Calculated properties

Rh3Cr (Pm-3m, #221), +2% biaxial strain in the (001) plane by MACE-MPA-0 (machine-learned potential) -> volume 14 Å³/atom